crystal	symmetry	case	method	remark	surface energy per unit area [J/m2]
Cu<sub>2</sub>CdGeTe<sub>2</sub>S<sub>2</sub>	Fmm2	(010) facet	r²SCAN+rVV10	-	0.64
W<sub>24</sub>Mo<sub>7</sub>Sb	Fm-3m	(110) facet	r2SCAN	-	3.21
KMo<sub>2</sub>SbO<sub>8</sub>	P-1	(01-1) facet	r2SCAN	-	0.23
Sr3AgO4	Pm-3m	(310) surface	r2SCAN	perhaps lowered by a distortion	0.75